Calculated properties

Crystal, Space group, Method, Remark, Result
Cd1 O8 S2 Sr1, #148, HSE06+BSE, -, binding energy E_bind of the lowest momentum-direct exciton 0.889 eV; refractive index at λ = 589 nm from the Bethe–Salpeter equation 1.765
O6 Sb1 Sr2 Y1, #12, TASK, doubtful, hole conductivity effective mass (directional harmonic mean) 2.251 m_0
As1 Rb2 Sb1 Zn2, #187, PET-OMat-S (machine-learned potential), -, formation energy -0.39 eV atom⁻¹
Br4 Cs2 Pb1, #12, r2SCAN+rVV10, doubtful, hole conductivity effective mass (directional harmonic mean) 1.745 m_0